With HSE06, we obtain for Mg on C's site next to Sn on C's site in C (Fd-3m) (charge -1, spin 1/2, about C1 symmetry, nucleus: C with 3 C at 1.49 to 1.53 Å and 1 Mg at 2.00 Å, 2.14 Å from the atom with the most spin) a ¹³C hyperfine A-tensor eigenvalue closest to zero of 139 MHz, an intermediate-magnitude principal value of the ¹³C hyperfine tensor of 140 MHz, a ¹³C hyperfine principal value A<sub>zz</sub> (largest in magnitude) of 246 MHz and a core-polarization correction to the ¹³C Fermi-contact hyperfine coupling of -41.0 MHz.

Calculations on Mg on Si's site next to interstitial O in 4H-SiC (P63mc) (4H polytype, charge -1, spin 1/2, on the quasi-cubic site of Si, about Cs symmetry, nucleus: C with 1 O at 1.35 Å, 2 Si at 1.81 Å and 1 Mg at 2.34 Å, with the most spin) with HSE06 yield a ¹³C hyperfine A-tensor eigenvalue closest to zero of 9.05 MHz, an intermediate-magnitude principal value of the ¹³C hyperfine tensor of 12.4 MHz, a ¹³C hyperfine principal value A<sub>zz</sub> (largest in magnitude) of 207 MHz and a core-polarization correction to the ¹³C Fermi-contact hyperfine coupling of -75.2 MHz.